With v2-sregTM, we obtain for a film, in (100) orientation, of MnWTa2 (thickness ≈ 9 Å, indexed as {110} in the underlying cubic cell, Re substituted for the outermost Mn) a vacuum work function of 4.90 eV.
Calculations on the BiYLa(100) surface (space group P4/nmm) (11.5-Å-thick slab) with r²SCAN yield a vacuum work function of 3.16 eV.
Calculations on a (110) film of Ti2TaBi (about 12 Å thick, with Sb for the outermost Bi) with GGA-PBEsol yield a vacuum work function of 4.29 eV.
With r2SCAN+SOC, we obtain for the CuLa3(110) surface (space group P4/mmm) (7.7-Å-thick slab) a vacuum work function of 2.76 eV.
With HSE, we obtain for the CuAg7(110) surface (space group P4/mmm) (6.1-Å-thick slab) a vacuum work function of 4.05 eV.
With WC, we obtain for a film, in (110) orientation, of AlNiLaMg (ca. 8 Å thick, in the ordered crystal's own setting, outermost Al sites occupied by Tl) a vacuum work function of 3.65 eV.
Calculations on the Pd2MgCa2(100) surface (space group Immm) (4.3-Å-thick slab) with GGA-PBEsol yield a vacuum work function of 3.22 eV.
Calculations on the Pt5YMg4(110) surface (space group P4/mmm) (9.4-Å-thick slab) with HSE yield a vacuum work function of 4.01 eV.
Calculations on the (110) surface of Ti2VCN2 (space group I4/mmm) (8.3 Å film) with GGA-PBEsol yield a vacuum work function of 3.40 eV.
Calculations on the InCuAgSc(110) surface (space group F-43m) (9.2-Å-thick slab) with AM05 yield a vacuum work function of 3.77 eV.
Calculations on the PtLa2Ba(11-20) surface (space group R-3m) (10.6-Å-thick slab) with HISS yield a vacuum work function of 2.67 eV.
With LDA, we obtain for the PtIrSc2(110) surface (space group P4/mmm) (4.5-Å-thick slab) a vacuum work function of 3.64 eV.
With HSEsol, we obtain for the MoCrAs2(010) surface (space group Pmc21) (18.7-Å-thick slab) a vacuum work function of 3.23 eV.
With vdW-DF3-opt1, we obtain for the Sn4S5(001) surface (space group I4/m) (11.1-Å-thick slab) a vacuum work function of 4.79 eV.
With GGA-PBEsol, we obtain for a film, in (001) orientation, of ThC (about 8 Å thick, with niobium in place of the outermost thorium) a vacuum work function of 4.35 eV.
Calculations on the Sn2Rh2Sr(100) surface (space group P4/nmm) (6.8-Å-thick slab) with optB88-vdW yield a vacuum work function of 3.80 eV.
With HSE, we obtain for a (110) film of HfTiMoNi (about 9 Å thick, with Pt for the outermost Ni) a vacuum work function of 4.53 eV.
With HSE, we obtain for the Nb2HfP(010) surface (space group Cmcm) (9.8-Å-thick slab) a vacuum work function of 3.74 eV.
With v2-sregTM, we obtain for the Ta2Ti4C5(110) surface (space group C2/m) (8.8-Å-thick slab) a vacuum work function of 3.15 eV.
Calculations on a film, in (110) orientation, of AgZr2Hf (about 9 Å thick, with scandium in place of the outermost zirconium) with r²SCAN yield a vacuum work function of 3.31 eV.
Calculations on a film, in (110) orientation, of InNiPdY (film thickness ~9 Å) with r²SCAN yield a vacuum work function of 3.41 eV.
With HSE, we obtain for the Al8Mo3(100) surface (space group C2/m) (13.5-Å-thick slab) a vacuum work function of 4.01 eV.
With r²SCAN, we obtain for the (11-20) surface of Ca2BiS (space group R-3m) (6.0 Å film) a vacuum work function of 2.23 eV.
With GGA-PBEsol, we obtain for the ordered Cd0.8Hg0.2O(001) surface (space group I4/m) (9.4-Å-thick slab) (remark: doubtful) a vacuum work function of 4.96 eV.